DFT results

the reaction Al(CH2CHCH2)(CH3)* → Al(CH3)* + CH2CHCH2* on Al-terminated Ni2Al3(10-11)
functional: optB88-vdW//rev-vdW-DF2
remark: this method puts whole depositions too far uphill
ΔE_rxn (species adsorbed separately): -0.71 eV

hydroxylated (101) surface of α-cristobalite SiO2, 4.9 OH nm⁻², all single silanols, reaction O-SiH2(NHtBu)* + OH → O-SiH(NHtBu)(OH)* + H (ligand's substitution by a radical; following O-H* + SiH2(NHtBu)2 → O-SiH2(NHtBu)* + tBuNH2; the grafted Si is bonded to one O of the surface), 1.63 nm² cell
functional: r2SCAN+rVV10
remark: not checked against measurements
reaction energy from separated reactants to separated products, best site found: -1.94 eV

Ge(111) with a single hydrogen atom chemisorbed on each first-layer germanium atom, etch step (*Ge)GeF3 + H2O(g) → *GeH + GeF3(OH)(g) (H2O breaking the last Ge-Ge back bond; once the site has reacted with 2 HF), 1.25 nm² cell
functional: rev-vdW-DF2//r2SCAN+rVV10
remark: not checked against measurements; may include the relief of strain in an etched pit
E(separated products) − E(separated reactants): 0.47 eV
ΔE_rxn from isolated reactants to adsorbed products (before desorption): 0.11 eV
E_des of the gaseous product: 0.36 eV

conversion of adsorbed CHC(O)CHC(CH)O and adsorbed oxygen into adsorbed CHC(O)CC(CH)O and adsorbed OH on Ir(100)
functional: rev-vdW-DF2
remark: not checked against measurements
ΔE_rxn (species adsorbed separately): -0.42 eV

hydroxylated α-Al2O3(0001) with 15.3 bridging OH/nm², reaction O-H* + O-GaMe2* → (O)2GaMe* + CH4 (later ligand exchange; following O-H* + GaMe3 → O-GaMe2* + CH4; the grafted Ga is bonded to one O and one OH of the surface), 1.37 nm² cell
functional: rev-vdW-DF2//r2SCAN+rVV10
remark: not checked against measurements
reaction energy to the separated products at the best site found: -0.79 eV

CC(O)CHCO(ads) → OCCHCO(ads) + C(ads) on Rh(100)
functional: optB88-vdW//rev-vdW-DF2
remark: not checked against measurements
ΔE_rxn (species adsorbed separately): -0.52 eV

reaction H2O* + O* → 2 OH* on Al/Cu-terminated θ-CuAl2(101)
functional: RPBE//rev-vdW-DF2
remark: not checked against measurements
ΔE_rxn (species adsorbed separately): -0.45 eV

the reaction Al(C2H5)2F* → Al(C2H5)F* + C2H5* on Al-terminated NiAl(100)
functional: r2SCAN+rVV10//rev-vdW-DF2
remark: this method puts whole depositions too far uphill
ΔE_rxn (species adsorbed separately): -0.48 eV

fluorine-passivated Si0.5Ge0.5(100)-2×1 surface with a single F bonded to every dimer atom, etch step (*Si)SiF3 + *Ge-F → *Si-*Ge + SiF4(g), where the two that stay were already bonded before the step (SiF4 leaving, with a neighbour's F; once the site has reacted with 2 F2), at the Si that starts bonded to F at 1.56, F at 1.58, F at 1.60 and Si at 2.33 Å, whose 2.33 Å bond breaks, 1.22 nm² cell
functional: HSE06-D3(BJ)//r2SCAN+rVV10 with a ωB97M-V cluster correction
remark: not checked against measurements; may include the relief of strain in an etched pit; one random arrangement of the alloy
ΔE_rxn to the adsorbed (pre-desorption) products: -0.03 eV

surface reaction SiH3CH3* → CH3* + SiH3* over Si-terminated tetragonal MoSi2(112) pre-covered by 2.4 adsorbed (CH3)3CN per square nanometre, 1.65 nm² cell
functional: optB88-vdW//rev-vdW-DF2
remark: not checked against measurements
ΔE_rxn (species adsorbed separately): -0.42 eV

surface step Ru(CH3CH(CH2)CH3)Cl(CO)3* → Ru(CH3C(CH2)CH3)Cl(CO)3* + H* on the Al/Ru-terminated RuAl(110) slab
functional: optB88-vdW//rev-vdW-DF2
remark: this method puts whole depositions too far uphill; a ligand is bound by another atom than usual
ΔE_rxn (species adsorbed separately): -0.49 eV

reaction Si3H8* → SiH3SiH2SiH2* + H* on Ni-terminated δ-Ni2Si(100) (axes b < a < c) precovered with 5.7 CO per nm², 1.05 nm² cell
functional: r2SCAN+rVV10//rev-vdW-DF2
remark: not checked against measurements; the layer rearranges into a higher form than its reference, and a lower one may exist; it may split as it lands
ΔE_rxn (species adsorbed separately): -0.46 eV

reaction cyclo[C(CH2)CHCCHCH]* → cyclo[C(CH2)CCCHCH]* + H* on Al-terminated D023-ZrAl3(110)
functional: r2SCAN+rVV10//rev-vdW-DF2
remark: not checked against measurements
ΔE_rxn (species adsorbed separately): -0.13 eV

CCHCO* fragmentation step giving CHC* + CO* on an Pt(111) slab
functional: optB88-vdW//rev-vdW-DF2
remark: not checked against measurements
ΔE_rxn (species adsorbed separately): 0.07 eV

Si3N4(0001) (β phase) covered by NH2 at 6.0 per nm² and NH at 6.0 per nm², etch step (*N)2SiF2 + HBr(g) → (*N)SiBrF2 + *NH (HBr breaking the Si-N back bond; once the site has reacted with 1 HF; the site also has a dative bond to *NH2), 1.50 nm² cell
functional: ωB97M-V//r2SCAN+rVV10
remark: not checked against measurements; other bonds change too
lowest reaction energy found among the sites, separated reactants to product: -0.90 eV

reaction of adsorbed NH3 with adsorbed I to give adsorbed NH2 and adsorbed HI on Mo(321) pre-covered with 6.3 I atoms per nm², 1.11 nm² cell
functional: optB88-vdW//rev-vdW-DF2
remark: not checked against measurements; an adsorbed state may be short-lived
ΔE_rxn (species adsorbed separately): 1.18 eV

elementary step SiH2Cl2* → SiHCl2* + H* on CoSi(100) (Co/Si termination, Cl precoverage 8.5 nm⁻²), 1.17 nm² cell
functional: r2SCAN+rVV10//rev-vdW-DF2
remark: not checked against measurements; the surface itself rearranges; it may split as it lands; the energy of spin polarization is rev-vdW-DF2's; the slab's lower magnetic state isn't used
ΔE_rxn (species adsorbed separately): 0.79 eV

CH3CH(CH3)O* → CH3CH(CH2)O* + H* on the Si/Ti-terminated C54-TiSi2(131) surface (lattice parameters a < b < c)
functional: r2SCAN+rVV10//rev-vdW-DF2
remark: not checked against measurements
ΔE_rxn (species adsorbed separately): 0.14 eV

the reaction cyclo[C(CH2CH3)(SiCl)CHCHCHCH]* → cyclo[C(CH2CH3)(Si)CHCHCHCH]* + Cl* on Co/Si-terminated CoSi2(110)
functional: RPBE//rev-vdW-DF2
remark: not checked against measurements
ΔE_rxn (species adsorbed separately): -0.17 eV

dissociation of adsorbed cyclo[CH2CH2CH2CH2CH] into adsorbed cyclo[CH2CH2CH2CHCH] and adsorbed H on the Al/Cu-terminated η2-CuAl(001) slab (axis convention b < c < a)
functional: RPBE//rev-vdW-DF2
remark: not checked against measurements
ΔE_rxn (species adsorbed separately): 0.28 eV

dissociation of adsorbed CH3OH into adsorbed CH3O and H on Ru(10-15) at an EtCp precoverage of 1.8 nm⁻², 1.69 nm² cell
functional: RPBE//rev-vdW-DF2
remark: not checked against measurements
ΔE_rxn (species adsorbed separately): -0.97 eV

fluorinated (-111) facet of m-ZrO2 carrying 18.0 F per square nanometre, ligand transfer F* + CCl4 → Cl* + CFCl3, which hands Cl to a top Zr atom (originally bonded to 5 F and 3 O), 1.33 nm² cell
functional: rev-vdW-DF2//r2SCAN+rVV10
remark: not checked against measurements; other bonds change too; the product has a lower form; the starting site has a lower form; the surface is metastable, as it has a lower form
E_rxn, isolated reactants to isolated products: 1.01 eV
energy change on desorption of the gaseous product: 0.39 eV

reaction Zr(CH3O)(MeCp)(CH3)* → Zr(CH3O)(MeCp)* + CH3* on Si-terminated ZrSi2(021) (axes c < a < b)
functional: r2SCAN+rVV10//rev-vdW-DF2
remark: this method puts whole depositions too far uphill
ΔE_rxn (species adsorbed separately): -1.17 eV